{"compound": "the third transition state in the aqueous cleavage of the Ti-N bond of Ti(OH)3-NHTi(OH)3 (a cluster model of the oxidised surface of a nitride of Ti) by HF2⁻ with NH4⁺", "system": "3 further explicit waters, etchant at 1 mol/L, its parts already together, a path on which the metal first binds the new group; at this point: Ti-N breaks", "method": "ωB97M-V/SMD//B3LYP-D4", "intrinsic atomic orbital charge on the central Ti [e]": 1.57, "intrinsic atomic orbital charge on the leaving N [e]": -0.96}